Simulation summary

With transition-state theory on r2SCAN+rVV10 (no better than guessing on published processes), we obtain for the initial uptake of diethylzinc after the inhibitor (dimethylamino)trimethylsilane (100 Pa; a full layer wherever it stays) on Mo(110) (clean) vs. a-SiO2 (4.1 OH nm⁻²) (precursor partial pressure 10 Pa) (remark: this method missed its lab check on sticking probabilities; first steps on ideal surfaces, not a film's selectivity; one patch of a glass that a learned potential made; the slab has a lower form; this approach missed its lab check on selectivity; uptake on Mo(110) may be too high; uptake on SiO2 may be too high) a log10 of the ratio of the uptake rate on Mo(110) to that on SiO2 at 150 °C of 10.6 and a log10 of the ratio of the uptake rate on Mo(110) to that on SiO2 at 250 °C of 9.7.